First-principles data

## Cd3Be2S4Te in R3m
PET-OMat-S+D3(BJ) (machine-learned potential) results
remark: without LO-TO splitting
highest zone-center phonon frequency: 616 cm⁻¹

## I1 Li2 O6 Y1 in R3̄
PBEsol results
remark: without LO-TO splitting
highest zone-center phonon frequency: 742 cm⁻¹